Sc2Co4BCSi2 in Amm2 was studied in BEEF-vdW, where its enthalpy of formation equals -0.53 eV per atom.
Cu3Ga in I4/mmm, No. 139 was studied in DFT (LDA) (remark: doubtful: it includes the strain energy of another functional's geometry), where its enthalpy of formation equals -0.11 eV per atom.
Within AM05, Ca2Pt2Sn in Immm, No. 71 (remark: doubtful: it includes the strain energy of another functional's geometry) is found to have an enthalpy of formation of -0.86 eV per atom.
ordered Hg0.5Zn0.5S0.5Se0.5 in R3m, No. 160 was studied in PET-MAD-S 1.6 (machine-learned potential), where its enthalpy of formation equals -0.57 eV per atom.
SrAg2Si2 in I4/mmm, No. 139 was studied in WC, where its enthalpy of formation equals -0.39 eV per atom.
CdCo3O4 in P-4m2, No. 115 was studied in TPSS (remark: not the ground state; doubtful: it includes the strain energy of another functional's geometry), where its enthalpy of formation equals -0.75 eV per atom.
Ti4CAs2N in P-3m1, No. 164 was studied in DFT (LDA) (remark: doubtful: it includes the strain energy of another functional's geometry), where its enthalpy of formation equals -1.28 eV per atom.
Zr4In2CO in P-3m1, No. 164 was studied in DFT-PBEsol, where its enthalpy of formation equals -1.12 eV per atom.
AgInSn in P4_2/mmc, No. 131 was studied in DFT (LDA), where its enthalpy of formation equals 0.00 eV per atom.
In4As3P in Pm-3m was studied in r²SCAN+D4, where its enthalpy of formation equals -0.14 eV per atom.
Zr3WSi2 in Fmm2, No. 42 was studied in DFT (LDA) (remark: doubtful: it includes the strain energy of another functional's geometry), where its enthalpy of formation equals -0.65 eV per atom.
Within DFT-PBEsol, BaIrGe in P4/nmm, No. 129 is found to have an enthalpy of formation of -0.60 eV per atom.